Computed values

Crystal & Symmetry & Functional & Result & measured \\
\hline
Y$_{6}$C$_{5}$ & P-3m1 & r2SCAN+rVV10 & ρ 4.44 g/cm^3; signed distance to the hull of all other phases (positive above) 94 meV atom⁻¹; energy of cohesion 6.24 eV/atom & - \\
Pt3Al2Si4 & P-3m1 & r2SCAN & ρ 8.58 g/cm^3; signed distance to the hull of all other phases (positive above) 23 meV atom⁻¹; energy of cohesion 5.43 eV/atom; total density of states (TDOS) at E$_{F}$ 0.23 per eV per atom & - \\
molybdenum ditelluride (MoTe$_{2}$) & P-62c & r2SCAN & ρ 6.81 g/cm^3; signed distance to the hull of all other phases (positive above) 9 meV atom⁻¹; energy of cohesion 3.68 eV/atom & MoTe2 (P63/mmc): density 7.7 g/cm³, cohesive energy 4.05 eV per atom (heats of formation) \\
TlGd$_{9}$O$_{14}$ & R3m & r2SCAN & ρ 8.47 g/cm^3; energy of cohesion 6.73 eV/atom & - \\
Bi$_{2}$HgO$_{4}$ & P2$_{1}$/c & r2SCAN+rVV10 & ρ 9.38 g/cm^3; signed distance to the hull of all other phases (positive above) 37 meV atom⁻¹; energy of cohesion 3.51 eV/atom & - \\
Mg$_{6}$Pt$_{5}$Zn & P2/m & r2SCAN & ρ 10.47 g/cm^3; signed distance to the hull of all other phases (positive above) 23 meV atom⁻¹; energy of cohesion 4.14 eV/atom; total density of states (TDOS) at E$_{F}$ 0.27 per eV per atom & - \\
Be5Ge2Si3N10 & Pna21 & r2SCAN & ρ 3.97 g/cm^3; signed distance to the hull of all other phases (positive above) 4 meV atom⁻¹; energy of cohesion 5.57 eV/atom & - \\
KTi4O6 & P21/m & r2SCAN & ρ 3.93 g/cm^3; signed distance to the hull of all other phases (positive above) 91 meV atom⁻¹; energy of cohesion 6.18 eV/atom; total density of states (TDOS) at E$_{F}$ 0.21 per eV per atom & - \\
Ag$_{5}$CdBeAl$_{5}$Te$_{12}$ & C2 & HSEsol & ρ 5.49 g/cm^3; signed distance to the hull of all other phases (positive above) 22 meV atom⁻¹ & - \\
In$_{2}$Ta$_{3}$S$_{6}$ & R32 & r2SCAN+rVV10 & ρ 6.78 g/cm^3; signed distance to the hull of all other phases (positive above) 9 meV atom⁻¹; energy of cohesion 5.47 eV/atom; total density of states (TDOS) at E$_{F}$ 0.24 per eV per atom & - \\
Y$_{3}$Ru$_{2}$ZnN & Fd-3m & r2SCAN & ρ 7.25 g/cm^3; signed distance to the hull of all other phases (positive above) 98 meV atom⁻¹; energy of cohesion 5.18 eV/atom; total density of states (TDOS) at E$_{F}$ 0.28 per eV per atom & - \\
Ti6TaC7 & R-3 & r2SCAN & ρ 6.37 g/cm^3; signed distance to the hull of all other phases (positive above) -2 meV atom⁻¹; energy of cohesion 7.36 eV/atom; total density of states (TDOS) at E$_{F}$ 0.16 per eV per atom & - \\
La$_{2}$Y$_{3}$Ge$_{3}$ & P6$_{3}$/mcm & r2SCAN & ρ 5.74 g/cm^3; signed distance to the hull of all other phases (positive above) 58 meV atom⁻¹; energy of cohesion 4.82 eV/atom; total density of states (TDOS) at E$_{F}$ 0.55 per eV per atom & - \\
KLiO & P4/nmm & r2SCAN+rVV10 & ρ 2.71 g/cm^3; signed distance to the hull of all other phases (positive above) 8 meV atom⁻¹; energy of cohesion 3.40 eV/atom & - \\
Hg$_{3}$ScHf$_{5}$N$_{5}$ & P3m1 & r2SCAN & ρ 12.89 g/cm^3; signed distance to the hull of all other phases (positive above) 35 meV atom⁻¹; energy of cohesion 5.83 eV/atom; total density of states (TDOS) at E$_{F}$ 0.24 per eV per atom & - \\
Ba2Ac2GeSe2S & Pmma & r2SCAN+rVV10 & ρ 6.12 g/cm^3; signed distance to the hull of all other phases (positive above) 46 meV atom⁻¹; energy of cohesion 5.07 eV/atom; total density of states (TDOS) at E$_{F}$ 0.11 per eV per atom & - \\